Calculated properties

La2SiBr2 [P-3m1] by HSE06+D3(BJ) => average volume per atom 31.6 A^3/atom
AlWTiHf₂N₅ [Imm2, no. 44], uniaxially strained by +2% along [010] by r2SCAN meta-GGA => average volume per atom 10.4 A^3/atom
β-tridymite silica, +3.6% [11̄00]/[0001] shear strain by SevenNet-0 (machine-learned potential) => strain energy per atom 3.204 meV per atom, stress in shear 1.651 GPa
silver aluminum sulfide [P3m1, no. 156], uniaxially strained by +1% along [112̄0] by r2SCAN meta-GGA => strain energy per atom 0.586 meV per atom, longitudinal stress in uniaxial tension (+) or compression (−) 1.085 GPa
Eu2STe [P4/mmm], +3% uniaxial strain along [100] by GGA-PBEsol (remark: doubtful: the average over energy may be far from the value at the Fermi level itself, and can even change the other way) => average DOS within approximately ±0.2 eV of the Fermi level 2.129 states/eV per atom
La₄SnAsTe₂ [P2/m, no. 10] by HSE06 hybrid DFT => θ_D from elastic constants 237.5 K
InGa₃P₃Sb [P3m1, no. 156] by GGA-PBEsol => minimum optical phonon frequency ω_min at the Γ point (imaginary modes negative) 41.43 cm^-1
Ti2Fe2Rh2GaAl [P-4m2] by r²SCAN+rVV10 => average volume per atom 12.9 A^3/atom
Zr₃WSe₈ [R3̄m, no. 166] by DFT-LDA => calculated band gap E_g 0.00 eV
Sr₂MnNbO₆ [Fm3̄m, no. 225], I4/mmm symmetry prior to optimization by SOGGA (remark: doubtful) => formation energy per atom -2.72 eV atom⁻¹
La4AuAg2Ga [R-3m] by GGA-PBEsol => average volume per atom 26.0 A^3/atom
Ti₃Pt₁₂Cu [P4/mmm, no. 123] by HSE06 hybrid DFT => formation energy per atom -0.83 eV atom⁻¹
RbLiHgTe₂ [I4̄m2, no. 119] by HSE06 hybrid DFT => CBM effective mass 0.15 m₀
MgCo₂Sn [P4/mmm, no. 123] by HSE06 hybrid DFT => average DOS within approximately ±0.2 eV of the Fermi level 0.159 states/eV per atom, avg. Fermi velocity v_F 7.949 10⁵ m/s
Rh₄Fe [R3̄m, no. 166] by r2SCAN meta-GGA => average DOS within approximately ±0.2 eV of the Fermi level 1.212 states/eV per atom, spin polarisation in the vicinity of the Fermi level -15.03 %, maximum site-projected spin moment 3.164 μ_B
LaZrPt2Ge2 [P-3m1] by MACE-MPA-0 (machine-learned potential) (remark: without LO-TO splitting) => highest Γ-point phonon frequency 207 cm^-1
ordered SrSi₀.₂₅Ge₀.₇₅ [Cm, no. 8] by r²SCAN+D3(BJ)+SOC => average DOS within approximately ±0.2 eV of the Fermi level 0.305 states/eV per atom
TaCu [Cmcm, no. 63] by HSE03 => average volume per atom 15.0 A^3/atom
Bi₄SiS₄ [Cc, no. 9] by r2SCAN meta-GGA => mean first-shell distance at the Bi site 3.247 Å
C₁₂H₁₆NiO₂Se₈ [P1̄, no. 2] by rVV10 => formation energy per atom -0.03 eV atom⁻¹
HfMoSn₂Se₈ [C2/m, no. 12] by HSE06 hybrid DFT => calculated band gap E_g 0.00 eV
Sn₂GeSe₆, freestanding sheet, both in-plane lattice constants changed by -0.5% by PBEsol+D3(BJ) => electron affinity 5.36 eV
Ni₂Cu₂In₅Bi [P3m1, no. 156] by HSE06 hybrid DFT => average volume per atom 19.3 A^3/atom
MgCdCu3Sn [P63mc], on the lattice of MgCdCu3Ga by r2SCAN meta-GGA => average nearest-neighbour interatomic distance 2.554 Å, mean distance between the tin site and the 6 closest atoms 2.505 Å